| Compound | Symmetry | Theory | Volume per atom [Å³/atom] |
|---|---|---|---|
| CoPrGe₂ | Cmcm | r2SCAN | 18.8 |
| Zr2NiAu | Amm2 | r2SCAN | 18.6 |
| FeCdF₅ | C2/c | r2SCAN+U | 14.2 |
| Cs2Cu2ThTe4 | C2/m | r2SCAN+rVV10 | 33.7 |
| Be₂Pd₃Ti | P4/mmm | r2SCAN | 12.5 |
| YSm₃Li₄Se₈ | R-3m | r2SCAN | 24.0 |
| RhCr₄CuSe₈ | F-43m | r2SCAN | 20.2 |
| Zn₄Pt₃Ir | P4/mmm | r2SCAN | 14.0 |
| BiLa₄SbTe₂ | P2/m | r2SCAN+rVV10 | 34.7 |
| Ba2AlSn2 | Ibam | r2SCAN | 37.5 |
| ordered Rb₀.₅Na₀.₅FeCl₃ | C2/c | r2SCAN+U+rVV10 | 26.9 |
| ordered CsHg₀.₅Cd₀.₅Cl₃ | Fm-3m | r2SCAN+rVV10 | 28.9 |